DFT results

We ran DFT-r2SCAN on Th2Pd2Bi (space group P4/mbm) and found that its mass density is 11.93 g/cm³, its formation energy with respect to competing phases is -3 meV per atom, its atomization energy per atom is 5.33 eV/atom and its DOS(EF) is 0.58 per eV per atom. When NiSi64 (space group P-43m) (no spin) is calculated with r²SCAN+rVV10, the mass density is 2.40 g/cm³ and the atomization energy per atom is 4.80 eV/atom. We ran r²SCAN+rVV10 on In4Sb2S9 (space group P2_1/m) and found that its mass density is 4.64 g/cm³, its formation energy with respect to competing phases is 7 meV per atom and its atomization energy per atom is 3.55 eV/atom. When ScCoGe (space group Pnma) (no spin) is calculated with DFT-r2SCAN, the mass density is 6.45 g/cm³ and the DOS(EF) is 0.412 per eV per atom.